Compound & Symmetry & System & Theory & Remark & Result \\
\hline
Ho(SeO3)Cl & Pnma & - & r2SCAN & - & highest longitudinal-optic (LO) polar mode frequency 910 cm^-1 \\
CaCuSb & P6$_3$/mmc, hexagonal & conduction-band electrons & r2SCAN with spin–orbit coupling & The undoped crystal's own electrons and holes change the coefficient by 10 μV/K or more up to 10²⁰ per cm³ at 300 K, up to 10²¹ at 600 K and up to 10²¹ at 900 K, and the second set's often at heavier doping and lower temperature too. Those values hang on the overlap, and on giving electrons and holes the same relaxation time. r2SCAN can close a real gap. HSE06 gives these bands a gap of 0.11 eV & thermoelectric power (TEP) at 900 K with doping of 1e+18 per cubic centimetre -11 uV/K; thermoelectric power (TEP) at 900 K with doping of 1e+19 per cubic centimetre -17 uV/K; thermoelectric power (TEP) at 900 K with doping of 1e+20 per cubic centimetre -74 uV/K; thermoelectric power (TEP) at 900 K with doping of 1e+21 per cubic centimetre -166 uV/K \\
Ba$_3$CoO$_5$ & I4/mcm, tetragonal & - & r2SCAN+U & - & axial strain ε$_a$ (%) at a volume strain of 1% 0.40; per cent change in c-axis length for a unit-cell volume change of 1 per cent 0.20 \\
Ag$_2$InBS$_4$ & I$\bar{4}$, tetragonal & holes in the valence band & HSE06 with spin–orbit coupling & - & maximum power factor divided by relaxation time at 300 K with a Seebeck coefficient magnitude of at least 100 μV/K 15 ×10¹⁰ W/(m K² s) \\
BaCa$_2$P$_2$ & P$\bar{3}$m1, trigonal & conduction-band electrons & r2SCAN with spin–orbit coupling & - & thermoelectric power (TEP) at 900 K with doping of 1e+18 per cubic centimetre -679 uV/K; thermoelectric power (TEP) at 900 K with doping of 1e+19 per cubic centimetre -481 uV/K; thermoelectric power (TEP) at 900 K with doping of 1e+20 per cubic centimetre -286 uV/K; thermoelectric power (TEP) at 900 K with doping of 1e+21 per cubic centimetre -113 uV/K \\
SrVO$_2$(PO$_4$) & P2$_1$/c, monoclinic & absolute temperature 300 K & r2SCAN & - & a-axis κ$_{ph}$ within one 100 nm crystallite 1.4 W/(m K); κ$_L$ ∥ b (within one 100 nm grain) 1.9 W/(m K); lattice thermal conductivity along the c axis within a single 100 nm grain 2.0 W/(m K) \\
ordered Mg$_{0.25}$Zn$_{0.75}$Se & P$\bar{4}$3m, cubic & - & r2SCAN & signs depend on the cell's orientation & linear electro-optic coefficient r$_{41}$ -1.96 pm/V \\
DyMnO$_3$ (dysprosium manganite) & Pnma, orthorhombic & - & r2SCAN+U & - & vibrational contribution to the free energy at 50 K 62 meV atom⁻¹; vibrational contribution to the free energy at 100 K 61 meV atom⁻¹; vibrational contribution to the free energy at 200 K 52 meV atom⁻¹; vibrational contribution to the free energy at 298 K 35 meV atom⁻¹; vibrational contribution to the free energy at 600 K -53 meV atom⁻¹; vibrational contribution to the free energy at 1000 K -227 meV atom⁻¹ \\
CuScZrSe$_4$ & Imma, orthorhombic & holes in the valence band & r2SCAN with spin–orbit coupling & The undoped crystal's own electrons and holes change the coefficient by 10 μV/K or more up to 10¹⁹ per cm³ at 300 K, up to 10²⁰ at 600 K and up to 10²⁰ at 900 K, and the second set's often at heavier doping and lower temperature too. Those values, of which some even have their sign reversed, hang on the overlap, and on giving electrons and holes the same relaxation time. r2SCAN can close a real gap. HSE06 gives these bands a gap of 0.31 eV & thermoelectric power (TEP) at 900 K with doping of 1e+18 per cubic centimetre 3 uV/K; thermoelectric power (TEP) at 900 K with doping of 1e+19 per cubic centimetre 15 uV/K; thermoelectric power (TEP) at 900 K with doping of 1e+20 per cubic centimetre 107 uV/K; thermoelectric power (TEP) at 900 K with doping of 1e+21 per cubic centimetre 107 uV/K \\
Ca$_2$NiTe$_4$O$_{10}$Cl$_2$ & P$\bar{1}$, triclinic & - & r2SCAN+U & - & average volume per atom 17 Å^3/atom \\
BaMgPF & P4/nmm & - & HSE06 & - & high-frequency dielectric constant 5.03; refractive index 2.24; linear birefringence 0.303; reflectance R (hν < E$_g$) 0.147; electronic polarizability volume 12.1 Å³ per formula unit \\
Ga4SnS7 & Pc & holes & r2SCAN with spin–orbit coupling & - & thermoelectric power (TEP) at 300 K with doping of 1e+18 per cubic centimetre 591 uV/K; thermoelectric power (TEP) at 300 K with doping of 1e+19 per cubic centimetre 394 uV/K; thermoelectric power (TEP) at 300 K with doping of 1e+20 per cubic centimetre 206 uV/K; thermoelectric power (TEP) at 300 K with doping of 1e+21 per cubic centimetre 66 uV/K \\